[GGA-PBEsol] Zn3InScO6 (zinc indium scandium oxide) (R3m, no. 160), +1% axial strain in the [11-20] direction: mean electron effective mass = 0.26 m_e
[GW (G₀W₀@PBE)] Li2NbVF6 (lithium niobium vanadium fluoride) (R3, no. 146), [0001], [11-20] shear strain component = +3.38% (remark: doubtful: the step to a band edge, which was taken from another method's bands, may not hold here): calculated band gap = 0.68 eV